First-principles data

| formula | symmetry | case | theory | electron affinity [eV] | measured |
|---|---|---|---|---|---|
| KHBr2 | I4/mcm | (100) surface, 3.6 Å film | HISS+SOC | 1.7 | - |
| (100) orthorhombic PtSiS surface | Pca2₁ | thickness t = 11.5 Å | r²SCAN | 4.9 | - |
| Hf3Zr2S8Te2 | Cm | sheet, 1 layer | vdW-DF-C09 | 5.2 | - |
| (001) orthorhombic AlSiP₃ surface | Pnma | thickness t = 9.1 Å | LDA | 5.1 | - |
| (101̄0) rhombohedral CdSn₃Se₄ surface | R3̄m | thickness t = 3.6 Å | HISS | 4.3 | - |
| (001) ullmannite-type IrSbSe surface | - | thickness t = 6.2 Å | vdW-DF-cx | 4.5 | - |
| monoclinic GeTe₂ (germanium ditelluride) | C2/c | (001) face, thickness t = 11.5 Å | r²SCAN | 4.8 | - |
| (112̄0) trigonal Al₄N₃P surface | P3m1 | thickness t = 6.5 Å | PBEsol | 3.5 | - |
| (100) tetragonal Ga₄AlSb₅ surface | I4̄m2 | thickness t = 4.3 Å | HSE06 | 3.8 | - |
| cubic Mg₂Si (magnesium silicide) | Fm3̄m | (311) face, thickness t = 22.9 Å | HSE06 | 3.5 | - |
| (100) tetragonal Ba₄SbTe₂Br surface | I4/mmm | thickness t = 10.3 Å | r²SCAN | 2.3 | - |
| (112̄0) hexagonal RbZnP surface | P6₃/mmc | thickness t = 4.1 Å | HISS | 1.3 | - |
| (100) monoclinic In₂Al₃P₅ surface | C2 | thickness t = 13.3 Å | PBEsol+D3(BJ) | 3.5 | - |
| tetragonal GaP (gallium phosphide) | P4₂/mnm | (100) face, thickness t = 13.3 Å | HSE06 | 3.7 | GaP (F-43m): electron affinity 3.4 eV ((100) face, cleaned and annealed surface, UV photoemission) |
| trigonal Ca₂PbI₆ | P3̄1m | isolated sheet, 1-layer | HSE06+D3 | 2.7 | - |
| MgPb4Se5 | C2/m | (100) surface, 6.1 Å film | HSE06 | 3.3 | - |
| (001) cubic PdSnS surface | P2₁3 | thickness t = 6.1 Å | SCAN+rVV10 | 4.5 | - |
| (010) monoclinic Ca₃Zn₂As₄ surface | C2/m | thickness t = 8.2 Å | HSE06 | 3.5 | - |
| (100) orthorhombic Rb₃AuSn₄ surface | Pmmn | thickness t = 14.1 Å | r²SCAN | 2.5 | - |
| (112̄0) trigonal Mg₂PbS₃ surface | P3̄m1 | thickness t = 5.7 Å | HLE17 | 4.7 | - |
| tetragonal AlN (aluminum nitride) | P4₂/mnm | (110) face, thickness t = 5.6 Å | AM05 | 4.1 | AlN (P63mc): electron affinity 1.9 eV |
| (100) orthorhombic Cd₅S₃SeTe surface | Imm2 | thickness t = 4.3 Å | HSE06 | 3.4 | - |
| (110) monoclinic CsBeCl₃ surface | C2/m | thickness t = 7.0 Å | PBEsol | 1.1 | - |
| (110) tetragonal YScIn₂N₄ surface | P4mm | thickness t = 7.0 Å | LDA | 3.6 | - |